Compound, Space group, Case, Theory, Remark, Result, expt.
Nb2Mo2O11, R-3m, -, PBE+D3(BJ), -, average electron effective mass 0.68 m_0, -
L10 TiGa, P4/mmm, +2.4% biaxial strain in the (001) plane, SevenNet-0 (machine-learned potential), -, volume 16.0 Å³/atom, -
tetragonal TiGeO4, P-42_1m, (001) in-plane biaxial strain of -1.5%, r²SCAN, -, εzz (z normal to the (001) plane) 1.093 %, -
antiperovskite Ca3NSb, -, -, GGA-PBEsol, -, second-order elastic constant C44 52.19 GPa; ν_VRH 0.168; polycrystalline longitudinal sound velocity 5.905 km/s; transverse wave speed cT in a polycrystalline solid 3.730 km/s; elastic Debye temperature θD 434.3 K, -
monoclinic ordered YGa0.5Al0.5N2, P2/m, -, PET-OMAD-S (machine-learned potential), without LO-TO splitting, top zone-centre optical mode 605 cm⁻¹, -
MgZn4O5, C2/m, +1.5% uniaxial strain along [001], r2SCAN+D4, -, volume 9.6 Å³/atom, -
tetragonal ordered Sn0.25Ge0.75, P-4m2, ordered variant in Pmm2, GFN1-xTB (tight binding), -, volume 26.1 Å³/atom, -
rhombohedral Sn3PO4F3, R3, (0001) in-plane biaxial strain of -0.5%, DFT-LDA, -, hole effective mass (harmonic mean over directions) 2.498 m_0; E(ε) − E(0) 0.119 meV per atom; average in-plane stress (σxx + σyy)/2 (tensile > 0) -0.218 GPa, -
B1 yttrium arsenide, -, -, GGA-PBE, -, mean density of states in a window of roughly ±0.2 eV centred on EF 0.109 states/eV per atom; Hill shear modulus 53.10 GPa; E_Hill 130.2 GPa; second-order elastic constant C11 185.5 GPa; second-order elastic constant C12 26.09 GPa; second-order elastic constant C44 40.24 GPa, -
GaAlNP, P3m1, -2% biaxial strain in the (0001) plane, DFT-LDA, -, volume 14.3 Å³/atom, -
monoclinic ordered Si0.5Ge0.5, Cm, (010) in-plane biaxial strain of +0.8%, Tersoff (force field), -, volume 21.5 Å³/atom, -
cubic iron monoaluminide (FeAl), Pm-3m, (001) in-plane biaxial strain of +2.4%, GGA-PBE, -, D_calc 5.665 g/cm^3; mean nearest-neighbor separation 2.509 angstrom; shortest Al nearest-neighbour distance 2.509 angstrom; longest Al–neighbour distance in the first coordination sphere 2.509 angstrom; εzz (z normal to the (001) plane) -2.456 %, unstrained FeAl (Pm-3m): density 5.6 g/cm³